DFT results

WTc4 in I4/m, (120) surface | DFT-r2SCAN | vacuum work function: 4.24 eV
Pd3RhSe4 in P2/m, (010) surface | DFT-r2SCAN | vacuum work function: 5.13 eV